Formula; Case; Theory; Remark; Energy change on dopant segregation from the middle of the slab (negative if energetically preferred) [eV per N]
unsupported 6-cation-layer HfO2 (001) slab cleaved from the antipolar Pbca phase; indexed on a 10.0 × 5.2 × 5.0 Å cell, bare, doped with 2 N for O and 1 O vacancy per 52 Å² cell, dopants in the second cation layer; r2SCAN+rVV10; "this method missed its lab check; includes a move of the O vacancy to the surface; includes a rearrangement of a face with the dopants in the middle"; -0.570
substrate-free (100) film of beta-Ga2O3 (C2/m) made up of 6 cationic layers; indexed on a 12.2 × 3.0 × 5.8 Å cell, 2×1 cell, bare, doped with 2 N for O and 1 O vacancy per 35 Å² cell, dopants in the second cation layer; r2SCAN+rVV10; this method missed its lab check; 0.370
free-standing (001) slab of monoclinic (P21/c) ZrO2 with 6 cation layers; 2×1 cell, bare, doped with 1 N for O and 1 F for O per 54 Å² cell, dopants in the second cation layer; PBEsol on r2SCAN+rVV10 geometries; the same calculation in r2SCAN+rVV10 missed its lab check; -0.056